Calculated properties

HSE06 predicts that orthorhombic GaVO₄ in Cmcm has a calculated min. direct gap of 4.99 eV, a D_calc of 4.44 g/cm³ and an E_compound − E_competing phases of 32 meV atom⁻¹.
strained cells' levels (r2SCAN, without spin-orbit coupling) gives CdBe2Se3 in Fdd2 a valence-band deformation potential of 1.7 eV.